| Crystal | Space group | Functional | Volume [A^3/atom] |
|---|---|---|---|
| CdInAlTe4 | Pc | r²SCAN | 34.6 |